DFT results

## ZnAl5 (space group P2/m)
M06-SX results
calculated bandgap: 0.00 eV

## MgAu5Bi (space group P4/mmm), point defect Ag_Au (12-fold site), substituted fraction x = 1/20
DFT-HSE06 results
substitution energy E_sub: 0.18 eV

## SrPtCuAl5 (space group Imm2), (010) slab, 10.9 Å thick film
DFT-PBEsol results
workfunction: 3.95 eV

## KLi2LuSb2 (space group P-3m1), (11-20) slab, 4.6 Å thick film
DFT-PBEsol results
calculated bandgap: 0.82 eV